Task: estimate the r²SCAN + transition-state theory result for Cl at an interstitial site in a-Ga2O3 (mean over sites) (remark: a learned potential made the glass; not checked against measurements; a lower hop is often missed; one hop doesn't show how mobile it is).
Answer: log10 of the lowest-barrier hop's rate per second (charge -1, Cl moves to another place, at 100 °C) -10.9, log10 of the lowest-barrier hop's rate per second (charge -1, Cl moves to another place, at 250 °C) -4.1 and log10 of the lowest-barrier hop's rate per second (charge -1, Cl moves to another place, at 400 °C) -0.3